Calculated properties

Within PBEsol, cubic boron arsenide (space group F-43m, cubic) ((001) in-plane biaxial strain of +3%, no out-of-plane cell relaxation) is found to have an avg. NN distance rNN of 2.110 Å, a shortest B–X distance (X in the first shell) of 2.110 Å and a distance from B to its farthest first-shell neighbor of 2.110 Å.

AuInBi (space group P4/nmm, tetragonal) (keeping the AuInSb lattice) was studied in r2SCAN, where its avg. NN distance rNN equals 2.871 Å and its average distance from the Bi site to its 4 nearest neighbors equals 3.017 Å.

Within PBEsol, Cd2STe (space group P-4m2, tetragonal) ((001) in-plane biaxial strain of +1.5%, no out-of-plane cell relaxation) is found to have an avg. NN distance rNN of 2.649 Å, a shortest S–X distance (X in the first shell) of 2.596 Å and a distance from S to its farthest first-shell neighbor of 2.596 Å.

Within r2SCAN, Nb3Ga (space group Pm-3n) (on the lattice of Mo3Ga) is found to have an avg. NN distance rNN of 2.543 Å and an average distance from the Nb site to its 14 nearest neighbors of 2.870 Å.

anatase titanium dioxide ((110) in-plane biaxial strain of +4.5%, no out-of-plane cell relaxation) was studied in PBEsol, where its avg. NN distance rNN equals 1.987 Å, its shortest O–X distance (X in the first shell) equals 1.987 Å and its distance from O to its farthest first-shell neighbor equals 2.022 Å.

BaSe (barium selenide) (space group Fm-3m, cubic) (keeping the BaS lattice) was studied in PBEsol, where its avg. NN distance rNN equals 3.166 Å and its average distance from the Se site to its 6 nearest neighbors equals 3.166 Å.

PbSnSe2 (space group R-3m, rhombohedral) (keeping the PbSnS2 lattice) was studied in PBEsol, where its avg. NN distance rNN equals 2.893 Å and its average distance from the Se site to its 6 nearest neighbors equals 2.912 Å.

Within r2SCAN+D3(BJ), brucite (MgH2O2) (sheared by +1.2% between the [11-20] and [1-100] axes) is found to have an avg. NN distance rNN of 1.185 Å, a shortest H–X distance (X in the first shell) of 0.963 Å and a distance from H to its farthest first-shell neighbor of 0.963 Å.

MgS (space group Fm-3m) (on the lattice of MgSe) was studied in PBEsol, where its avg. NN distance rNN equals 2.722 Å and its average distance from the S site to its 6 nearest neighbors equals 2.722 Å.

rocksalt strontium selenide (space group Fm-3m, cubic) (uniaxial strain ∥ [110]: -2.4%, transverse dimensions constant) was studied in PBEsol, where its avg. NN distance rNN equals 3.061 Å, its shortest Sr–X distance (X in the first shell) equals 3.061 Å and its distance from Sr to its farthest first-shell neighbor equals 3.098 Å.

Within PBEsol, shandite-type Ni3Sn2S2 (space group R-3m) (+1.5% biaxial strain in the (0001) plane, other dimensions held) is found to have an avg. NN distance rNN of 2.323 Å, a shortest S–X distance (X in the first shell) of 2.163 Å and a distance from S to its farthest first-shell neighbor of 2.163 Å.

zincblende aluminum phosphide ((001) in-plane biaxial strain of +1%, no out-of-plane cell relaxation) was studied in PBEsol, where its avg. NN distance rNN equals 2.387 Å, its shortest P–X distance (X in the first shell) equals 2.387 Å and its distance from P to its farthest first-shell neighbor equals 2.387 Å.

GaAlN2 (space group P3m1, trigonal) (keeping the InAlN2 lattice) was studied in PBEsol, where its avg. NN distance rNN equals 2.018 Å and its average distance from the Ga site to its 4 nearest neighbors equals 2.052 Å.

Within PBEsol, TaTiGe2Si2 (space group F222) (on the lattice of HfTiGe2Si2) is found to have an avg. NN distance rNN of 2.611 Å and an average distance from the Ta site to its 10 nearest neighbors of 2.779 Å.

Within PBEsol, Be (beryllium) (space group P63/mmc, hexagonal) (uniaxial strain ∥ [0001]: +2.4%, transverse dimensions constant) is found to have an avg. NN distance rNN of 2.241 Å, a shortest Be–X distance (X in the first shell) of 2.241 Å and a distance from Be to its farthest first-shell neighbor of 2.253 Å.

Within PBEsol, B2 LuAu ((001) in-plane biaxial strain of +3%, no out-of-plane cell relaxation) is found to have an avg. NN distance rNN of 3.073 Å, a shortest Au–X distance (X in the first shell) of 3.073 Å and a distance from Au to its farthest first-shell neighbor of 3.073 Å.

Within PBEsol, RuO2 (ruthenium dioxide) (space group P42/mnm, tetragonal) (uniaxial strain ∥ [001]: +1%, transverse dimensions constant) is found to have an avg. NN distance rNN of 1.938 Å, a shortest O–X distance (X in the first shell) of 1.938 Å and a distance from O to its farthest first-shell neighbor of 1.982 Å.

BeZnS2 (space group P-4m2, tetragonal) (uniaxial strain ∥ [100]: -3.6%, transverse dimensions constant) was studied in PBEsol, where its avg. NN distance rNN equals 2.139 Å, its shortest Zn–X distance (X in the first shell) equals 2.271 Å and its distance from Zn to its farthest first-shell neighbor equals 2.277 Å.

ZnTe (space group F-43m) (-1.5% biaxial strain in the (110) plane, other dimensions held) was studied in PBEsol, where its avg. NN distance rNN equals 2.597 Å, its shortest Te–X distance (X in the first shell) equals 2.597 Å and its distance from Te to its farthest first-shell neighbor equals 2.603 Å.

Within PBEsol, YAsO4 (yttrium arsenate) (space group I41/amd, tetragonal) (keeping the YPO4 lattice) is found to have an avg. NN distance rNN of 1.769 Å and an average distance from the As site to its 4 nearest neighbors of 1.684 Å.

GaAlP2 (space group P3m1, trigonal) ((0001) in-plane biaxial strain of +2%, no out-of-plane cell relaxation) was studied in PBEsol, where its avg. NN distance rNN equals 2.389 Å, its shortest Al–X distance (X in the first shell) equals 2.393 Å and its distance from Al to its farthest first-shell neighbor equals 2.393 Å.

cubic lanthanum dihydride ((001) in-plane biaxial strain of +3%, no out-of-plane cell relaxation) was studied in PBEsol, where its avg. NN distance rNN equals 2.472 Å, its shortest La–X distance (X in the first shell) equals 2.472 Å and its distance from La to its farthest first-shell neighbor equals 2.472 Å.

ScAuGe (space group P63mc, hexagonal) ((0001) in-plane biaxial strain of +1%, no out-of-plane cell relaxation) was studied in PBEsol, where its avg. NN distance rNN equals 2.681 Å, its shortest Sc–X distance (X in the first shell) equals 2.842 Å and its distance from Sc to its farthest first-shell neighbor equals 3.393 Å.

Cs2GeF6 (cesium hexafluorogermanate) (space group Fm-3m, cubic) (keeping the Cs2SiF6 lattice) was studied in r2SCAN, where its avg. NN distance rNN equals 2.113 Å and its average distance from the Ge site to its 6 nearest neighbors equals 1.813 Å.

Nb3Ag (space group Pm-3m, cubic) (keeping the W3Ag lattice) was studied in PBEsol, where its avg. NN distance rNN equals 2.806 Å and its average distance from the Nb site to its 12 nearest neighbors equals 2.806 Å.

Within PBEsol, InAl2N3 (space group I-4m2) (on the lattice of GaAl2N3) is found to have an avg. NN distance rNN of 1.879 Å and an average distance from the In site to its 4 nearest neighbors of 2.063 Å.

Within PBE+D3(BJ), 2H-tin disulfide (space group P-3m1, trigonal) ((0001) in-plane biaxial strain of +1.6%, no out-of-plane cell relaxation) is found to have an avg. NN distance rNN of 2.600 Å, a shortest S–X distance (X in the first shell) of 2.600 Å and a distance from S to its farthest first-shell neighbor of 2.600 Å.

Within PBEsol, nickeline (nickel arsenide) (space group P63/mmc, hexagonal) (uniaxial strain ∥ [0001]: +1.5%, transverse dimensions constant) is found to have an avg. NN distance rNN of 2.427 Å, a shortest Ni–X distance (X in the first shell) of 2.427 Å and a distance from Ni to its farthest first-shell neighbor of 2.508 Å.

Within PBEsol, HfRuPdSi2 (space group I-4m2) (on the lattice of HfRuNiSi2) is found to have an avg. NN distance rNN of 2.399 Å and an average distance from the Pd site to its 4 nearest neighbors of 2.326 Å.

antifluorite sodium sulfide ((001) in-plane biaxial strain of +2%, no out-of-plane cell relaxation) was studied in PBEsol, where its avg. NN distance rNN equals 2.851 Å, its shortest S–X distance (X in the first shell) equals 2.851 Å and its distance from S to its farthest first-shell neighbor equals 2.851 Å.

Within PBEsol, ScSe (scandium monoselenide) (space group Fm-3m, cubic) (keeping the LaSe lattice) is found to have an avg. NN distance rNN of 3.009 Å and an average distance from the Sc site to its 6 nearest neighbors of 3.009 Å.

Ru2GeTa (space group P4/mmm, tetragonal) was studied in PBEsol (remark: doubtful), where its avg. NN distance rNN equals 2.645 Å, its length of lattice vector a equals 3.109 Å, its cell parameter along the c axis equals 6.014 Å and its average distance from the Ta site to its 8 nearest neighbors equals 2.703 Å.